Simulation summary

- AuRhO2 in R-3m: r2SCAN average volume per atom 12.7 Å³ per atom
- GaHg2CuSe3S in P1, No. 1: r2SCAN average volume per atom 24.6 Å³ per atom
- ZrCaN2 in P4/nmm, No. 129: PBEsol average volume per atom 15.8 Å³ per atom
- Sn3PdAu3 in R-3, No. 148: HSE06 average volume per atom 22.7 Å³ per atom
- Rh5NiMo4Mg2 in I4/mmm, No. 139: r2SCAN average volume per atom 14.4 Å³ per atom
- Pt2Np in Fd-3m, No. 227: PBEsol average volume per atom 18.1 Å³ per atom
- ordered Si0.5Ge0.5C in P3m1, No. 156, external pressure of 8 GPa: GFN1-xTB (tight binding) average volume per atom 11.3 Å³ per atom
- Zr2Co2Ag in P4/mbm: PET-OMat-S (machine-learned potential) average volume per atom 16.5 Å³ per atom